Computed values

Compound; Symmetry; System; Theory; Remark; Result
amorphous TeO2; -; reaction Te-O + NH3 → Te-NH2 + H-O of one molecule with one Te-O bond, at one 1.95 Å bond picked for a low transition state, with the attacked Te bonded to 4 O, and the leaving O to 2 Te at an angle of 134° to the bond; transition-state theory on r2SCAN+rVV10; "not checked against measurements; a learned potential made the glass; leaves out any barrier to the bond's final parting; no tunnelling or back reaction"; log10 of the prefactor in s⁻¹ (including the zero-point term, 900 °C) 13.9
TiSi; Pnma; Ir migration by the vacancy mechanism, on Si's site, paired with a vacancy of Si, axes b < c < a, rich limits set by the pure elements or spontaneous vacancies, ignoring other compounds; r2SCAN; "this method missed its lab check; an upper bound; diffusion in real samples may be far faster"; "activation energy of diffusion with equilibrium vacancies (Ti-rich) 3.77 eV; activation energy of diffusion with equilibrium vacancies (Si-rich) 5.37 eV"
a-InGaO (In:Ga = 1:5); -; "O atom (bonded to 2 In and 1 Ga; 3.19 Å from the defect) at interstitial H (charge -1; as a hydroxyl; nearest metals Ga at 2.6 Å, Ga at 2.6 Å, Ga at 2.7 Å, Ga at 2.8 Å and Ga at 3.0 Å)"; LAK on r2SCAN geometries; "such values missed their lab check; a learned potential made the glass; metals trap two of the electrons, and in HSE06 such forms are almost never as stable as charge +1; includes a lasting rearrangement of the glass"; quadrupole coupling C_Q of ¹⁷O 5.20 MHz
hydroxylated α-Al2O3(0001) termination with 15.3 μ-OH/nm²; -; "C atom (in C2H5Al; bonded to 2 H, C and Al) of the adsorbed product of the step O-H* + O-AlEt2* → (O)2AlEt* + C2H6 (earlier: AlEt3 monomer binds at O-H and loses Et as C2H6), 0.73 nm⁻² coverage"; PBEsol ΔSCF on r2SCAN+rVV10 geometries; "not checked against measurements; the product may have lower forms"; core-level C 1s binding-energy shift (relative to C bonded to 2 H, C and Al in gaseous AlEt3) -1.55 eV
strontium interstitial in amorphous La2O3; -; charge state +2, EF at midgap, averaged over the lowest-energy site of each cell; HSE06 on r2SCAN geometries; "not checked against measurements; a learned potential made the glass; the glass settled further in some cells; this method may prefer other sites"; solution energy (against a free Sr atom) -6.51 eV
a-InGaO (In:Ga = 3:1); -; "O atom (bonded to 3 In and 1 Ga; 3.27 Å from the defect) at an O vacancy holding two H (charge 0; as two H on metals; the missing O was bonded to 3 In and 1 Ga; nearest metals Ga at 2.1 Å, In at 2.2 Å, In at 2.2 Å, In at 2.3 Å and In at 3.6 Å)"; HSE06 on r2SCAN geometries; "such values missed their lab check; a learned potential made the glass"; quadrupole coupling C_Q of ¹⁷O -2.60 MHz
Mo(PF3)6(a) → Mo(PF3)5(a) + PF3(a) on the molybdenum (110) surface; -; -; harmonic transition-state theory on r2SCAN+rVV10//rev-vdW-DF2; "the same calculation in rev-vdW-DF2 missed its lab check on barriers; only an estimate, as no saddle converged; a reactant or product has no intact minimum; further bonds break past the saddle"; log10 of the reaction probability per collision from the gas (300 °C) -7.9
zinc-blende CdTe; F-43m; interstitial Al; DD-RSH-CAM; "a lower state may be missing; this method missed its lab check"; "highest stable charge 3 e; lowest stable charge 0.00 e"
N2O on an otherwise clean Cu(100) surface; -; adsorbed as the whole molecule, 0.99 per square nanometre; rev-vdW-DF2; "the same calculation in r2SCAN+rVV10 missed its lab check; at best metastable, as a reacted form is lower in r2SCAN+rVV10"; adsorption energy (negative if bound) -0.22 eV
free-standing (011) slab of monoclinic (P21/c) Hf0.5Zr0.5O2 with 8 cation layers; -; alternating planes of hafnium and zirconium, uptake of 1 HCl per 38 Å² cell on each face; one-shot HSE06 on r2SCAN+rVV10 orbitals and geometries; "not checked against measurements; sensitive to the arrangement of H; the k-mesh can miss a band edge"; "ionisation energy (face with the higher vacuum level) 8.78 eV; ionisation energy (face with the lower vacuum level) 8.69 eV; electron affinity (face with the higher vacuum level) 3.20 eV; electron affinity (face with the lower vacuum level) 3.11 eV; calculated band gap (counting any surface states) 5.58 eV"
a-InGaZnO (In:Ga:Zn = 3:2:1); -; O atom (neighbours In at 2.13 Å (which has 5 O), In at 2.16 Å (6 O), In at 2.21 Å (6 O), In at 2.35 Å (5 O)), no defects, quench #4, broadening = 1 eV, energy calibrated to expt. ZnO peak; r2SCAN with a full core hole; "not checked against measurements; a learned potential made the glass"; "peak cross-section of the O K-edge absorption (1st of 3 peaks) 1.19 Mb; peak cross-section of the O K-edge absorption (2nd of 3 peaks) 0.72 Mb; peak cross-section of the O K-edge absorption (3rd of 3 peaks) 0.72 Mb"
Al vacancy near the interface of a Si3N4 layer on the polar faces of Al0.25Ga0.75N; -; at 5.8 Å into Al0.25Ga0.75N off interface 1, the Al0.25Ga0.75N (0001) metal-polar face bordering Si3N4, with bonds to 4 N; HSE06; "one site in one model; the defect moves or rebonds away from this site"; "net spin moment (charge state +4) 1 μB; shortest distance across the vacancy, N-N (charge state +4) 1.26 Å; largest Hirshfeld spin of one atom, on N (charge state +4) 0.74 μB"
polar orthorhombic (Pca21) ZrO2 with La on 6.25% of the cation sites and F on 3.12% of the anion sites; -; stress-free, one quasi-random Zr30La2O62F2 cell, uniform polarization reversal through the tetragonal structure; r2SCAN; "the same calculation in r2SCAN+rVV10 missed its lab check; real films switch at far lower fields"; "intrinsic coercive field from the path's steepest slope (forward) 7.8 MV/cm; intrinsic coercive field from the path's steepest slope (backward) 6.7 MV/cm"
Si dangling bond backed by two O and one Si near the SiO2/Si(111) interface; -; 1.4 Å into the amorphous SiO2 from interface 1, total charge 0, reaction: Si-H + H2O → Si-OH + H2; HISS; "one path at one site in one model; not checked against measurements"; "energy of the initial state relative to the neutral passivated site alone and H2O in the gas 0.01 eV; energy of the transition state relative to the neutral passivated site alone and H2O in the gas 1.78 eV; energy of the final state relative to the neutral passivated site alone and H2O in the gas -0.52 eV"
MoI4* + SiH3* → MoI3* + SiH3I* on Mo/Si-terminated t-MoSi2(110); -; -; rev-vdW-DF2; this method missed its lab check; activation barrier from the separately adsorbed reactants 0.52 eV
α-cristobalite SiO2(101) slab with single (Q3) silanols at a coverage of 4.9 nm⁻²; -; "surface O atom (bonded to Si, and to Ga of the adsorbate; accepting an H bond from O; 0.1 Å below the adsorbate-free surface's top heavy atom) beside reacted Ga(NEt2)3 (turned into C12H31GaN3 (with H from the slab, on O)), 0.61 nm⁻² coverage"; r2SCAN+rVV10; other products may be lower; "bond length O-Si 1.59 Å; bond length O-Ga (to the adsorbate) 1.84 Å; hydrogen-bond length from H to its acceptor (accepted from O) 2.10 Å"
BH2 adsorbed on Ru(0001) precovered with 3.1 Me-amd per nm²; -; 1.59 nm² cell, Me-amd: N,N'-dimethylacetamidinate; rev-vdW-DF2; this method missed its lab check on clean surfaces; formation energy (against BH3(g) and H2(g)) -2.04 eV
a single Co adatom on one layer of pseudomorphic Ir on Rh(111); -; -; PBEsol; "the same calculation in r2SCAN+rVV10 missed its lab check on metal adatoms; the added element's arrangement is assumed"; adsorption energy from the free atom (negative if bound) -4.635 eV
diffusion of the pair of substitutional Pd and a vacancy on Ni sites along the Σ5 (310)[001] symmetric tilt grain boundary in CsCl-type NiAl; -; -; r2SCAN; not checked against measurements; segregation energy from the same defect in bulk NiAl (negative if bound) -0.76 eV
gaseous Ir(SiCl3)Cl2; -; -; ωB97X-D3(BJ); -; dipole moment 1.01 D
monoclinic HfO2; P21/c; Mg on Hf's site next to Sc on Hf's site, charge 0, spin 1/2, about C1 symmetry, nucleus: O with 2 Hf at 2.01 to 2.09 Å and 1 Sc at 2.10 Å, 2.56 Å from the atom with the most spin; PBEsol on HSE06 geometries; -; "isotropic ¹⁷O hyperfine coupling a -9.88 MHz; axial ¹⁷O hyperfine coupling b (A∥ = a + 2b) -13.4 MHz; quadrupole coupling eQVzz/h of ¹⁷O 0.96 MHz; net spin on the atom (in its Voronoi cell) 0.085 electrons"
Ni2Si; Pnma; S diffusing interstitially, at the highest saddle for in-plane diffusion in (001), S coordinated by 4 Ni and 2 Si, host Si displaced off lattice sites; r2SCAN; -; "vibrational energy ħω of S in the fixed host (lower of two modes across the path) 57 meV; vibrational energy ħω of S in the fixed host (higher of two modes across the path) 58 meV"
a-InGaZnO (In:Ga:Zn = 3:1:1); -; "Ga atom (bonded to 4 O; 2.85 Å from the defect) at an O vacancy holding one H (charge -1; as H on metal; the missing O was bonded to 3 In and 1 Zn; nearest metals In at 2.0 Å, Zn at 2.2 Å, In at 2.3 Å, In at 2.3 Å and Ga at 3.0 Å)"; r2SCAN; "such values missed their lab check; a learned potential made the glass; it may ionize in a larger cell; metals trap two of the electrons, and in HSE06 such forms are almost never as stable as charge +1; includes a lasting rearrangement of the glass"; "quadrupole coupling C_Q of ⁷¹Ga 17.5 MHz; field-gradient asymmetry η 0.85"
the gas-phase ligand exchange WH3Br2 + SiH4 → WH4Br + SiH3Br; -; -; ωB97M-V//ωB97X-D3(BJ); "not checked against measurements; the saddle lies below the separated products; strong spin-orbit coupling is left out"; activation enthalpy at 298 K (from separated reactants, doublet path) 63.6 kJ/mol